Simulation summary

PBE+D3(BJ) gives GaBNSb (P-6m2) a formation enthalpy of 0.62 eV atom⁻¹.
r2SCAN gives Zr2N2O (I4/mmm) a formation enthalpy of -2.41 eV atom⁻¹.
LDA gives half-Heusler PtHfGe (remark: doubtful: it includes the strain energy of another functional's geometry) a formation enthalpy of -1.00 eV atom⁻¹.
MS2 predicts that NbPb2TiO6 (Pmm2) has a formation enthalpy of -2.26 eV atom⁻¹.